Computed values

Compound  Symmetry  Case  Functional  Lowest optical phonon at the zone centre (negative if imaginary) [cm⁻¹]
Ge1 Ta8  No. 139  -  PET-OMat-S (machine-learned potential)  57.66
C4F12O5Sb2  C2/c  at 4 GPa  rVV10  39.37